formula, space group, case, functional, remark, result
MoCo2, Fd-3m, +0.75% uniaxial strain along [001], PBEsol, -, calculated band gap 0.00 eV
GeTi5C5Sn, Cm, -, MACE-MPA-0 (machine-learned potential), -, formation energy -0.25 eV per atom
AlRe3, R-3m, -, PBEsol, -, formation energy 0.10 eV per atom
Pb3ZrTi2O9, Pm, -1.5% uniaxial strain along [010], PBEsol, -, longest distance from Zr to its first shell of neighbours 2.107 Å; mean transverse strain 0.888 %
ZrMoSe4, -, "2D slab, +0.5% uniaxial strain in its plane, at right angles to a shortest lattice vector", GFN1-xTB (tight binding), doubtful: the gap is so narrow that the bands may be crossed or inverted, calculated smallest direct gap 0.185 eV
PtFe4, I4/mmm, -, PBEsol, -, density 11.46 g/cm³; mean distance to the nearest neighbour 2.470 Å; lattice constant a 2.856 Å; lattice constant c 14.87 Å; mean distance from the Fe site to its 12 nearest neighbours 2.600 Å
KBiZr2O6, C2/m, -, PBEsol+U, -, calculated band gap 2.97 eV
ilmenite TiFeO3, -, -, PBEsol, doubtful: it includes the strain energy of another functional's geometry, energy relative to the Cmcm structure -131.5 meV/atom
Mo2Te3S, -, "sheet, +1.2% biaxial strain in its plane", SevenNet-0 (machine-learned potential), -, "energy relative to the unstrained cell 2.644 meV/atom; mean in-plane stress, positive in tension 0.958 N/m"
LaFe3B4O12, R32, "+1.5% biaxial strain in the (0001) plane, other dimensions held", HSE06, not the ground state, calculated band gap 3.26 eV
BaSrO2, R-3m, P2/m order, SevenNet-0 (machine-learned potential), -, volume 19.8 Å³ per atom
HfSSe, -, "2D slab, +0.8% biaxial strain in its plane", PBEsol, -, ionization potential 5.78 eV
Sn3Si2GeS12, P1, -, mBJ, doubtful, hole mass (harmonic mean over directions) 2.586 m_e
WMo3N4, P-6m2, +3% uniaxial strain along [1-100], r2SCAN+rVV10, -, density of states within about 0.2 eV of the Fermi level 0.345 states/eV per atom
Hf5NbCN5, P3m1, at 4 GPa, optB86b-vdW, -, density of states within about 0.4 eV of the Fermi level 0.299 states/eV per atom
Mg2CrMoO8, Amm2, -, PBEsol, -, volume 12.6 Å³ per atom
B3AlN4, P-43m, -, PBEsol, -, density 3.439 g/cm³; mean distance to the nearest neighbour 1.637 Å; lattice constant a 3.820 Å; mean distance from the B site to its 4 nearest neighbours 1.617 Å
nickel monoaluminide (NiAl), R-3m, "+1.6% biaxial strain in the (0001) plane, other dimensions held", EAM (force field), -, lowest optical phonon at the zone centre (negative if imaginary) 190.1 cm⁻¹
AlYO3, P3m1, -, GW (G0W0@PBE), -, calculated band gap 4.11 eV
Sr2NiMoO6, Fm-3m, +3% shear strain between [001] and [110], PBEsol, doubtful, net magnetic moment 0.20 μB per atom
Ni2GeSi, Pmn21, +1.5% biaxial strain in the (001) plane, PET-MAD-S 1.6 (machine-learned potential), -, "energy relative to the unstrained cell 3.592 meV/atom; mean in-plane stress, positive in tension 2.967 GPa"
boron nitride (BN), -, "2D slab, +1.2% uniaxial strain along a shortest lattice vector", r2SCAN, -, "energy relative to the unstrained cell 3.466 meV/atom; uniaxial stress, positive in tension 3.393 N/m"
Cd2CrGe2, Imm2, -, PBEsol, -, density 6.805 g/cm³; mean distance to the nearest neighbour 2.609 Å; lattice constant a 4.601 Å; lattice constant b 5.952 Å; lattice constant c 7.522 Å; mean distance from the Cd site to its 8 nearest neighbours 2.836 Å
Li8Ca3Co4, Fm-3m, -, PBE, -, volume 18.4 Å³ per atom